Calculated properties

Within LC-ωPBE-D3(BJ)/SMD//B3LYP-D4, the aqueous cleavage of the Si-H bond of SiH-H on an edge of a ten-atom cage cut from silicon and capped with H, as on a (100) face (a cluster model of silicon) by HF2⁻ (3 additional explicit H₂O, etchant at 1 mol L⁻¹, associative reaction path) (remark: this method missed its lab check) is found to have a relative Gibbs energy of the pre-reactive complex (25 °C, separated reactants as zero) of 29.8 kJ mol⁻¹, a ΔG of the adduct intermediate with respect to the separate reactants at 25 °C of 66.2 kJ mol⁻¹, a G(TS2) − G(separated reactants) for the Si–H bond-breaking and H-transfer step at 25 °C of 85.0 kJ mol⁻¹ and a product-complex free energy at 25 °C, referenced to the free reactants of -32.2 kJ mol⁻¹.

Within PBE0-D3(BJ)/SMD//B3LYP-D4, the aqueous cleavage of the Si-N bond of Si(NH2)3-NHSi(OH)3 (a cluster model of silicon nitride) by HF with H3O⁺ (3 further explicit waters, etchant at 1 mol/L, its parts already together, associative path) (remark: this method missed its lab check) is found to have a relative Gibbs energy of the pre-reactive complex (25 °C, separated reactants as zero) of -38.9 kJ mol⁻¹, a G(TS1) − G(separated reactants) for Si–F formation at 25 °C of -23.0 kJ mol⁻¹, a relative Gibbs energy of intermediate 1 (adduct, 25 °C, separated reactants = 0) of -116.5 kJ mol⁻¹, a free energy of the second transition state (formation of the Si–O bond) relative to the isolated reactants at 25 °C of -60.8 kJ mol⁻¹, a G_rel of intermediate 2 (adduct, 25 °C, reference: reactants at infinite separation) of -74.7 kJ mol⁻¹ and a relative Gibbs energy of intermediate 3 (adduct, 25 °C, separated reactants = 0) of -91.4 kJ mol⁻¹.

Within ωB97M-V/C-PCM//B3LYP-D4, the hydrolytic cleavage of the Si–F bond in Si(OH)3-F in liquid water (model with 3 extra explicit waters, reacting associatively in pure water) (remark: this method missed its lab check) is found to have a relative Gibbs energy of the pre-reactive complex (25 °C, separated reactants as zero) of 7.1 kJ mol⁻¹, a free energy of TS1 with respect to the isolated reactants at 25 °C (Si–O formation with 2 H transfers) of 71.1 kJ mol⁻¹, a ΔG of the adduct intermediate with respect to the separate reactants at 25 °C of 51.2 kJ mol⁻¹, a Gibbs free energy change ΔG on going from the separated reactants to the second TS (Si–F scission) at 25 °C of 84.7 kJ mol⁻¹ and a product-complex free energy at 25 °C, referenced to the free reactants of 30.6 kJ mol⁻¹.

H3O⁺-assisted hydrolysis of SiF3–CH3 (a cluster mimicking low-k organosilica) at the Si–C bond in water (4 additional explicit H₂O, etchant at 1 mol L⁻¹, associative reaction path) was studied in ωB97M-V/SMD//B3LYP-D4 (remark: this method missed its lab check; probably too high, as the hydronium must stay beside the bond), where its relative Gibbs energy of the pre-reactive complex (25 °C, separated reactants as zero) equals 30.8 kJ mol⁻¹, its Gibbs energy of activation for TS1 measured from the separated reactants (Si-O formation and H transfer, 25 °C) equals 77.6 kJ mol⁻¹, its ΔG of the adduct intermediate with respect to the separate reactants at 25 °C equals 68.0 kJ mol⁻¹, its Gibbs energy of the second transition state relative to the separated reactants (Si-O forms, Si-C breaks and H transfer, 25 °C) equals 170.6 kJ/mol and its product-complex free energy at 25 °C, referenced to the free reactants equals -38.6 kJ mol⁻¹.

the combined attack of HF and H3O⁺ on SiH3-OH with Si–O bond breaking in aqueous medium (explicit solvation by 3 extra waters, 1 molar etchant in preassociated form, associative channel) was studied in PBE0-D3(BJ)/SMD//B3LYP-D4 (remark: this method missed its lab check), where its relative Gibbs energy of the pre-reactive complex (25 °C, separated reactants as zero) equals 21.3 kJ mol⁻¹, its free energy of TS1 with respect to the isolated reactants at 25 °C (Si–F formation with 3 H transfers) equals 45.6 kJ mol⁻¹, its ΔG of the adduct intermediate with respect to the separate reactants at 25 °C equals 10.7 kJ mol⁻¹, its free energy of the second transition state (Si–O bond breaking and hydrogen transfer) with respect to the isolated reactants at 25 °C equals 11.3 kJ mol⁻¹ and its product-complex free energy at 25 °C, referenced to the free reactants equals 6.1 kJ mol⁻¹.

Within ωB97M-V/C-PCM//B3LYP-D4, the Si–O bond-breaking reaction in the etching of SiO2 by aqueous HF2⁻ with NH4⁺, modeled by the SiF3-OSiH3 cluster (explicit solvation by 3 extra waters, 1 molar etchant in preassociated form, associative channel) (remark: this method missed its lab check) is found to have a relative Gibbs energy of the pre-reactive complex (25 °C, separated reactants as zero) of 27.0 kJ mol⁻¹, a Gibbs energy of activation for TS1 measured from the separated reactants (Si-F formation and H transfer, 25 °C) of 29.3 kJ mol⁻¹, a relative Gibbs energy of intermediate 1 (adduct, 25 °C, separated reactants = 0) of -11.9 kJ mol⁻¹, a relative Gibbs energy of TS2 at 25 °C (forming Si–F bond, 3 H transfers, separated reactants = 0) of 10.5 kJ mol⁻¹, a G_rel of intermediate 2 (adduct, 25 °C, reference: reactants at infinite separation) of -29.6 kJ mol⁻¹ and a Gibbs energy ΔG of the Si–O bond-breaking transition state TS3 at 25 °C referenced to infinitely separated reactants of -13.1 kJ mol⁻¹.

the aqueous oxidation of the Si-Si bond of Si(SiH3)F2-SiH3 (a cluster model of silicon) by H2O2 with F⁻ (3 further explicit waters, etchant at 1 mol/L, its parts already together, multistep oxidation) was studied in r2SCAN-D4/SMD//B3LYP-D4 (remark: this method missed its lab check), where its relative Gibbs energy of the pre-reactive complex (25 °C, separated reactants as zero) equals 19.2 kJ mol⁻¹, its free energy of TS1 with respect to the isolated reactants at 25 °C (Si–O formation with 2 H transfers) equals 7.9 kJ mol⁻¹, its ΔG of the adduct intermediate with respect to the separate reactants at 25 °C equals -2.3 kJ mol⁻¹, its G(TS2) − G(separated reactants) at 25 °C (TS2: Si–O formation, Si–Si and O–O cleavage, 3 H transfers) equals -3.7 kJ mol⁻¹ and its product-complex free energy at 25 °C, referenced to the free reactants equals -553.0 kJ mol⁻¹.

Within r2SCAN-D4/SMD//B3LYP-D4, the aqueous cleavage of the Si-N bond of Si(OH)3-NHSiH3 (a cluster model of silicon nitride) by HO2⁻ (keeping its O-O bond) (3 additional explicit H₂O, etchant at 1 mol L⁻¹, associative reaction path) (remark: this method missed its lab check) is found to have a relative Gibbs energy of the pre-reactive complex (25 °C, separated reactants as zero) of -19.2 kJ mol⁻¹, a G(TS1) − G(separated reactants) for Si–O formation at 25 °C of 26.2 kJ mol⁻¹, a relative Gibbs energy of intermediate 1 (adduct, 25 °C, separated reactants = 0) of 5.2 kJ mol⁻¹, a G(TS2) − G(separated reactants) for H transfer at 25 °C of 23.8 kJ mol⁻¹, a G_rel of intermediate 2 (adduct, 25 °C, reference: reactants at infinite separation) of 12.6 kJ mol⁻¹ and a ΔG(separated reactants → H-transfer TS3) at 25 °C of 15.6 kJ mol⁻¹.

Within r2SCAN-D4/SMD//B3LYP-D4, the aqueous cleavage of the Ti-O bond of Ti(OH)2F-OTi(OH)3 (a cluster model of TiO2) by HF with H3O⁺ (3 further explicit waters, etchant at 1 mol/L, its parts already together, a path on which the metal first binds the new group) (remark: this method missed its lab check; includes the metal's uptake of water; the metal may hold too few waters; forms with a further bridge, which can be much lower, were left out) is found to have a relative Gibbs energy of the pre-reactive complex (25 °C, separated reactants as zero) of -8.8 kJ mol⁻¹, a ΔG of the first intermediate (bond unbroken, new non-aqua ligand on the metal) vs. separated reactants at 25 °C of -64.5 kJ mol⁻¹, a G(TS2) − G(separated reactants) for H transfer at 25 °C of -35.7 kJ mol⁻¹, a Gibbs free energy of the second intermediate (bond intact, new non-water ligand on the metal) relative to the separated reactants at 25 °C of -38.8 kJ mol⁻¹, a Gibbs energy ΔG of the Ti–O bond-breaking transition state TS3 at 25 °C referenced to infinitely separated reactants of -9.0 kJ mol⁻¹ and a product-complex free energy at 25 °C, referenced to the free reactants of -28.6 kJ mol⁻¹.

Within LC-ωPBE-D3(BJ)/SMD//B3LYP-D4, the oxidative attack of H2O2 on the Ge–Sn bond of the GeH2(OH)–SnH3 cluster model of GeSn in water (single-step oxidation in 1 M etchant, 3 extra water molecules treated explicitly) (remark: this method missed its lab check) is found to have a relative Gibbs energy of the pre-reactive complex (25 °C, separated reactants as zero) of 24.0 kJ mol⁻¹, a Gibbs energy of the transition state relative to the separated reactants (Ge-O forms, Sn-O forms, Ge-Sn breaks, O-O breaks and 2 H transfers, 25 °C) of 181.2 kJ/mol and a product-complex free energy at 25 °C, referenced to the free reactants of -346.5 kJ mol⁻¹.

Within PBE0-D3(BJ)/SMD//B3LYP-D4, the aqueous cleavage of the Si-Si bond of SiH(OH)-Si on an edge of a ten-atom cage cut from silicon and capped with H, as on a (100) face (a cluster model of silicon) by OH⁻ (3 further explicit waters, etchant at 1 mol/L, associative path) (remark: this method missed its lab check) is found to have a relative Gibbs energy of the pre-reactive complex (25 °C, separated reactants as zero) of -22.4 kJ mol⁻¹, a Gibbs energy of activation for TS1 measured from the separated reactants (Si-O formation and H transfer, 25 °C) of 43.5 kJ mol⁻¹, a relative Gibbs energy of intermediate 1 (adduct, 25 °C, separated reactants = 0) of 4.8 kJ mol⁻¹, a ΔG(separated reactants → TS2) for Si–Si bond cleavage at 25 °C of 23.8 kJ mol⁻¹, a ΔG(IM2) relative to isolated reactants (bond cleaved, new group on central atom, T = 25 °C) of -16.6 kJ mol⁻¹ and a ΔG(separated reactants → H-transfer TS3) at 25 °C of -4.9 kJ mol⁻¹.

the reaction in water in which peracetic acid oxidizes the Si–Si bond of SiH2F–SiH3 (a molecular model of silicon) (3 additional explicit water molecules, 1 M etchant, stepwise oxidation) was studied in ωB97M-V/C-PCM//B3LYP-D4 (remark: this method missed its lab check), where its relative Gibbs energy of the pre-reactive complex (25 °C, separated reactants as zero) equals 25.5 kJ mol⁻¹, its free energy of TS1 with respect to the isolated reactants at 25 °C (Si–O formation with 2 H transfers) equals 47.5 kJ mol⁻¹, its ΔG of the adduct intermediate with respect to the separate reactants at 25 °C equals 45.6 kJ mol⁻¹, its G(TS2) − G(separated reactants) at 25 °C (TS2: Si–O formation, Si–Si and O–O cleavage, 2 H transfers) equals 87.0 kJ mol⁻¹ and its product-complex free energy at 25 °C, referenced to the free reactants equals -511.6 kJ mol⁻¹.